First-principles data

Calculations on near-interfacial V_O defect with one N atom added, a-Al<sub>2</sub>O<sub>3</sub> on a-InGa<sub>3</sub>Zn<sub>2</sub>O<sub>8</sub> (a-InGa<sub>3</sub>Zn<sub>2</sub>O<sub>8</sub> side of interface 1, d = 1.1 Å) with HISS (remark: one site in one model; the passivant doesn't stay bonded at the defect; includes a wider rearrangement of the stack; an unsure charge correction; its depth differs with its charge; the same calculation in HSE06 missed its lab check) yield a defect level (+5/+4) above E<sub>V</sub> of a-InGa<sub>3</sub>Zn<sub>2</sub>O<sub>8</sub> of 1.73 eV.
With TASK, we obtain for oxygen interstitial close to the amorphous HfO<sub>2</sub>/amorphous InGa<sub>3</sub>Zn<sub>2</sub>O<sub>8</sub> interface (0.4 Å into the amorphous InGa3Zn2O8 from interface 2, bonded to 1 Ga + 1 Hf + 1 O at charge 0, bonded to 1 Ga + 2 Hf + 1 Zn at charge -2) (remark: one site in one model; a metastable level in HSE06; the same calculation in HSE06 missed its lab check) a defect level (0/-1) above E<sub>V</sub> of a-InGa<sub>3</sub>Zn<sub>2</sub>O<sub>8</sub> of 1.10 eV.